Simulation summary

## Ga2Ni2Sr (P4/nmm)
r2SCAN results
density: 6.495 g/cm³
mean distance to the nearest neighbour: 2.585 Å
lattice constant a: 4.244 Å
lattice constant c: 9.779 Å
shortest distance from Ni to another atom: 2.406 Å

## ZnCu2Pb2O2S2 (I4/mmm)
HLE17 results
theoretical smallest direct gap: 1.391 eV

## MnNi6Ga (P4/mmm), -1.6% uniaxial strain along [001]
PBEsol results
theoretical band gap: 0.00 eV

## Fe3Ta2Zr (P4/mmm), under biaxial strain of -1.2% in the (001) plane
AM05 results
net moment: 0.27 μB per atom

## Cu7AgO4 (C2/m)
r2SCAN results
mean distance from the Ag site to its 2 nearest neighbours: 2.172 Å

## C18H16Cl2N4Pd (P-1), P = 1.5 GPa
r2SCAN+D3(BJ) results
remark: doubtful
hole mass (harmonic mean over directions): 4.878 m_e

## face-centered cubic Ar
r2SCAN+D3(BJ) results
remark: doubtful: two programs disagree under rVV10
volume: 37.1 Å³ per atom

## GaTa2C MAX phase (P63/mmc)
optB88-vdW results
volume: 14.4 Å³ per atom